DFT results

Ta$_{10}$CuPd (P$\bar{1}$, #2)
functional: MS-B86bl
remark: doubtful: it includes the strain energy of another functional's geometry
energy of mixing from Ta5Cu and Ta5Pd in the C2/m structure: 5.033 meV/atom